We ran HSE06 hybrid DFT on MnFeAl2F10 (C2/m, monoclinic) and found that its maximum site-projected spin moment is 4.190 μB.